With DFT (r2SCAN), we obtain for SrAs₂O₆ (P6₃/mcm) a rms displacement along one axis at 0 K (Sr) of 0.039 Å, a rms displacement along one axis at 0 K (As) of 0.033 Å and a rms displacement along one axis at 0 K (O) of 0.052 Å.